Hafnium diffusing by the vacancy mechanism in niobium disilicide [No. 180] (Nb-substitutional, in a pair with V_Nb, rich limits at Δμ$_{i}$ = 0 or zero vacancy formation energy, whichever is reached first, without other compounds) was studied in PBEsol on r2SCAN geometries (remark: the same calculation in r2SCAN missed its lab check; an upper bound; diffusion in real samples may be far faster), where its activation energy of diffusion with equilibrium vacancies, Nb-rich equals 8.67 eV and its activation energy of diffusion with equilibrium vacancies, Si-rich equals 6.70 eV.
Within PBEsol on r2SCAN geometries, vanadium diffusing by the vacancy mechanism in osmium [No. 194] (substituting for Os, as a complex with a vacant Os site) (remark: the same calculation in r2SCAN missed its lab check on differences between solutes) is found to have an activation energy of diffusion with equilibrium vacancies of 6.66 eV and an activation energy for diffusion with a frozen-in vacancy concentration of 3.18 eV.
Silicon diffusing by the vacancy mechanism in vanadium nitride [No. 187] (N-substitutional, in a pair with V_N, rich limits at Δμ$_{i}$ = 0 or zero vacancy formation energy, whichever is reached first, without other compounds) was studied in DFT-r2SCAN (remark: this method missed its lab check; a structure wasn't relaxed in its final electronic state; an upper bound; diffusion in real samples may be far faster), where its activation energy of diffusion with equilibrium vacancies, V-rich equals 4.31 eV and its activation energy of diffusion with equilibrium vacancies, N-rich equals 7.02 eV.
Within optB86b-vdW on r2SCAN geometries, Cd migration by the vacancy mechanism in WSi2 [I4/mmm] (on Si's site, paired with a vacancy of Si, rich limits set by the pure elements or spontaneous vacancies, ignoring other compounds) (remark: the same calculation in r2SCAN missed its lab check; may not be converged with the cell's size; diffusion in real samples may be far faster) is found to have an activation energy of diffusion with equilibrium vacancies, W-rich of 2.26 eV and an activation energy of diffusion with equilibrium vacancies, Si-rich of 2.73 eV.
Osmium diffusing by the vacancy mechanism in titanium nitride [No. 225] (Ti-substitutional, in a pair with V_Ti, rich limits at Δμ$_{i}$ = 0 or zero vacancy formation energy, whichever is reached first, without other compounds) was studied in RPBE on r2SCAN geometries (remark: the same calculation in r2SCAN missed its lab check; diffusion in real samples may be far faster), where its activation energy of diffusion with equilibrium vacancies, Ti-rich equals 4.70 eV and its activation energy of diffusion with equilibrium vacancies, N-rich equals 2.94 eV.
Rhodium diffusing by the vacancy mechanism in AlOs [No. 221] (Al-substitutional, in a pair with V_Al, rich limits at Δμ$_{i}$ = 0 or zero vacancy formation energy, whichever is reached first, without other compounds) was studied in optB86b-vdW on r2SCAN geometries (remark: the same calculation in r2SCAN missed its lab check; a lower, disordered structure isn't counted; an upper bound; diffusion in real samples may be far faster), where its activation energy of diffusion with equilibrium vacancies, Os-rich equals 5.62 eV and its activation energy of diffusion with equilibrium vacancies, Al-rich equals 6.36 eV.
Within RPBE on r2SCAN geometries, molybdenum diffusing by the vacancy mechanism in vanadium aluminum carbide [No. 194] (substituting for Al, as a complex with a vacant Al site) (remark: the same calculation in r2SCAN missed its lab check; diffusion in real samples may be far faster) is found to have an activation energy of diffusion with equilibrium vacancies, referenced to bulk Al of 3.87 eV.
Gallium diffusing by the vacancy mechanism in niobium trialuminide [No. 139] (Al-substitutional, in a pair with V_Al, rich limits at Δμ$_{i}$ = 0 or zero vacancy formation energy, whichever is reached first, without other compounds) was studied in DFT-r2SCAN (remark: this method missed its lab check; diffusion in real samples may be far faster), where its activation energy of diffusion with equilibrium vacancies, Nb-rich equals 2.90 eV and its activation energy of diffusion with equilibrium vacancies, Al-rich equals 3.54 eV.
Within RPBE on r2SCAN geometries, cobalt diffusing by the vacancy mechanism in titanium disilicide [No. 63] (replacing silicon, paired with a silicon vacancy, axes a < c < b, rich limits from the pure elements or spontaneous vacancy formation, competing compounds not considered) (remark: the same calculation in r2SCAN missed its lab check; diffusion in real samples may be far faster) is found to have an activation energy of diffusion with equilibrium vacancies, Ti-rich of 1.31 eV and an activation energy of diffusion with equilibrium vacancies, Si-rich of 2.00 eV.
Within DFT-r2SCAN, Bi migration by the vacancy mechanism in NbN [P-6m2] (on Nb's site, paired with a vacancy of Nb, rich limits set by the pure elements or spontaneous vacancies, ignoring other compounds) (remark: this method missed its lab check; diffusion in real samples may be far faster) is found to have an activation energy of diffusion with equilibrium vacancies, Nb-rich of 6.22 eV and an activation energy of diffusion with equilibrium vacancies, N-rich of 3.56 eV.
Zirconium diffusing by the vacancy mechanism in RuTi [No. 221] (Zr on an Ru site next to an Ru vacancy, the lowest-energy complex having Zr shifted to Ti's site, μ limits set by elemental references or spontaneous vacancies, other phases excluded) was studied in RPBE on r2SCAN geometries (remark: the same calculation in r2SCAN missed its lab check; a structure wasn't relaxed in its final electronic state; may not be converged with the cell's size; an upper bound; diffusion in real samples may be far faster), where its activation energy of diffusion with equilibrium vacancies, Ru-rich equals 6.14 eV and its activation energy of diffusion with equilibrium vacancies, Ti-rich equals 4.66 eV.
Within optB86b-vdW on r2SCAN geometries, zinc diffusing by the vacancy mechanism in rhodium aluminide [No. 221] (Al-substitutional, in a pair with V_Al, rich limits at Δμ$_{i}$ = 0 or zero vacancy formation energy, whichever is reached first, without other compounds) (remark: the same calculation in r2SCAN missed its lab check; diffusion in real samples may be far faster) is found to have an activation energy of diffusion with equilibrium vacancies, Rh-rich of 2.03 eV and an activation energy of diffusion with equilibrium vacancies, Al-rich of 3.76 eV.
Within DFT-r2SCAN, yttrium diffusing by the vacancy mechanism in tungsten carbide [No. 187] (W-substitutional, in a pair with V_W, rich limits at Δμ$_{i}$ = 0 or zero vacancy formation energy, whichever is reached first, without other compounds) (remark: this method missed its lab check; may not be converged with the cell's size; diffusion in real samples may be far faster) is found to have an activation energy of diffusion with equilibrium vacancies, W-rich of 9.30 eV and an activation energy of diffusion with equilibrium vacancies, C-rich of 8.83 eV.
Within PBEsol on r2SCAN geometries, In migration by the vacancy mechanism in Ta2AlC [P63/mmc] (on Al's site, paired with a vacancy of Al) (remark: the same calculation in r2SCAN missed its lab check; diffusion in real samples may be far faster) is found to have an activation energy of diffusion with equilibrium vacancies, referenced to bulk Al of 3.58 eV.
Ir migration by the vacancy mechanism in Mo3Si [Pm-3n] (on Mo's site, paired with a vacancy of Mo, rich limits set by the pure elements or spontaneous vacancies, ignoring other compounds) was studied in DFT-r2SCAN (remark: this method missed its lab check; an upper bound; diffusion in real samples may be far faster), where its activation energy of diffusion with equilibrium vacancies, Mo-rich equals 4.39 eV and its activation energy of diffusion with equilibrium vacancies, Si-rich equals 3.95 eV.
Beryllium diffusing by the vacancy mechanism in Al$_{3}$Ru$_{2}$ [No. 139] (Ru-substitutional, in a pair with V_Ru, rich limits at Δμ$_{i}$ = 0 or zero vacancy formation energy, whichever is reached first, without other compounds) was studied in DFT-r2SCAN (remark: this method missed its lab check; diffusion in real samples may be far faster), where its activation energy of diffusion with equilibrium vacancies, Ru-rich equals 5.50 eV and its activation energy of diffusion with equilibrium vacancies, Al-rich equals 3.59 eV.
Na migration by the vacancy mechanism in MoP [P-6m2] (on Mo's site, paired with a vacancy of Mo, rich limits set by the pure elements or spontaneous vacancies, ignoring other compounds) was studied in RPBE on r2SCAN geometries (remark: the same calculation in r2SCAN missed its lab check; a structure wasn't relaxed in its final electronic state; diffusion in real samples may be far faster), where its activation energy of diffusion with equilibrium vacancies, Mo-rich equals 5.58 eV and its activation energy of diffusion with equilibrium vacancies, P-rich equals 4.32 eV.